DFT results

compound & space group & system & theory & result & expt. \\
\hline
Mg2LaLi & Cmcm & (131) surface plane & DFT-r2SCAN & surface energy 0.74 J/m² & - \\
zincblende MnSe & F-43m & - & DFT-r2SCAN & density 4.46 g/cm³; energy above competing phases -204 meV/atom; cohesive energy 3.82 eV/atom & MnSe (Fm-3m): density = 5.45 g/cm³; MnSe (α, Fm-3m): cohesive energy = 697.5 kJ/mol (298 K, mass spectrometry) \\